DFT results

r²SCAN+rVV10 gives U2AgRb2S6 [C2/m, no. 12] an other spins edge below the valence band top of 1.08 eV and an other spins edge above the conduction band bottom of 0.96 eV.

r²SCAN predicts that GeTa3P6O24 [R3, no. 146] has an other spins edge below the valence band top of 4.35 eV and an other spins edge above the conduction band bottom of 0.14 eV.

r²SCAN+rVV10 predicts that Gd(C2O4)Cl·3H2O [P21/c] has an other spins edge below the valence band top of 0.01 eV and an other spins edge above the conduction band bottom of 0.03 eV.

r²SCAN+rVV10 predicts that C24H16CoN10Se2 [P-1] has an other spins edge below the valence band top of 0.32 eV and an other spins edge above the conduction band bottom of 0.45 eV.

r²SCAN gives PuCuCaS3 [Cmcm, no. 63] an other spins edge below the valence band top of 1.03 eV and an other spins edge above the conduction band bottom of 0.66 eV.

r²SCAN+U predicts that UTlRb2Cl8 [P2/m, no. 10] has an other spins edge below the valence band top of 0.00 eV and an other spins edge above the conduction band bottom of 0.46 eV.

r²SCAN predicts that TaMgF6 [P-1, no. 2] has an other spins edge below the valence band top of 6.15 eV and an other spins edge above the conduction band bottom of 0.37 eV.

r²SCAN+U+rVV10 gives Mn2CuTlCl8 [P-3, no. 147] an other spins edge below the valence band top of 0.51 eV and an other spins edge above the conduction band bottom of 3.85 eV.

r²SCAN+U+rVV10 gives Mn5PbCl12 [C2/m, no. 12] an other spins edge below the valence band top of 0.12 eV and an other spins edge above the conduction band bottom of 0.28 eV.

r²SCAN+U predicts that Mn6MgBa10O24F2 [P1, no. 1] has an other spins edge below the valence band top of 1.60 eV and an other spins edge above the conduction band bottom of 0.99 eV.

r²SCAN predicts that RbGd(SO4)2·H2O [P21/c] has an other spins edge below the valence band top of 0.01 eV and an other spins edge above the conduction band bottom of 1.46 eV.

r²SCAN+U predicts that RhGaCuO4 [P4122, no. 91] has an other spins edge below the valence band top of 0.19 eV and an other spins edge above the conduction band bottom of 1.69 eV.

r²SCAN+U gives elpasolite CrNaRb2F6 an other spins edge below the valence band top of 2.19 eV and an other spins edge above the conduction band bottom of 0.93 eV.

r²SCAN+U predicts that Fe4O5F3 [P-1, no. 2] has an other spins edge below the valence band top of 0.12 eV and an other spins edge above the conduction band bottom of 1.26 eV.

r²SCAN+rVV10 predicts that U3NaRb3S8 [R-3m, no. 166] has an other spins edge below the valence band top of 1.45 eV and an other spins edge above the conduction band bottom of 0.93 eV.

r²SCAN+U gives K2AcPu3O12 [C2/m] an other spins edge below the valence band top of 0.61 eV and an other spins edge above the conduction band bottom of 0.17 eV.